DFT results

We ran r2SCAN shifted to the HSE06 gap on BaZrV2O8 (No. 12) and found that its lowest photon energy with direct absorption coefficient α_dir ≥ 1 μm⁻¹ is 4.65 eV, its computed onset–gap separation (E_onset − E_gap) is 0.11 eV, its lowest photon energy with direct absorption coefficient α_dir ≥ 10 μm⁻¹ is 5.16 eV, its optical absorption coefficient for vertical transitions at a wavelength of 589 nm is 0.00 per μm and its η_max of an ideal 0.5 μm thick solar cell (direct transitions only) is 0.0 %. When NaCaMnBr5 (C2/c) is calculated with r2SCAN+U+rVV10 shifted to the HSE06 gap, the lowest photon energy with direct absorption coefficient α_dir ≥ 1 μm⁻¹ is 5.10 eV, the computed onset–gap separation (E_onset − E_gap) is 0.13 eV, the lowest photon energy with direct absorption coefficient α_dir ≥ 10 μm⁻¹ is 5.54 eV, the optical absorption coefficient for vertical transitions at a wavelength of 589 nm is 0.00 per μm and the η_max of an ideal 0.5 μm thick solar cell (direct transitions only) is 0.0 %.